First-principles data

We ran PBE+D3(BJ) on trigonal In₃GaSe₃S (space group #156) ((0001) biaxial strain, ε = +1%) and found that its relative change in the (0001) interplanar spacing is -0.734 %.

When trigonal TaWSSe₃ (space group #156) ((0001) biaxial strain, ε = +1.5%) is calculated with PBE+D3(BJ), the relative change in the (0001) interplanar spacing is -0.404 %.

When trigonal LuInGa₂O₆ (space group #164) ((0001) biaxial strain, ε = -3%) is calculated with DFT-PBEsol, the relative change in the (0001) interplanar spacing is 3.151 %.

When hexagonal WMoSe₄ (space group #187) ((0001) biaxial strain, ε = +1.5%) is calculated with PBE+D3(BJ), the relative change in the (0001) interplanar spacing is -0.580 %.